Simulation summary

With DFT-PBE, we obtain for orthorhombic CuNiF4 (Cmmm) (uniaxial strain ∥ [100]: +1.5%) (remark: doubtful) a maximum first-shell F–neighbour separation r_max of 2.086 Å and a mean ε_trans of -0.452 %. Calculations on Co3Zn2O8 (P63mc) (+1% biaxial strain in the (0001) plane) with DFT-PBEsol yield a net magnetization of 0.23 μB/atom. Calculations on Li2MnTa3O8 (R3m) (+1% uniaxial strain along [0001]) with DFT-PBE yield a net magnetization of 0.34 μB/atom. Calculations on rhombohedral InBSb2 (R3m) with DFT (r2SCAN) yield an electronic density of states near the Fermi level (within about 0.2 eV) of 0.143 states/eV per atom.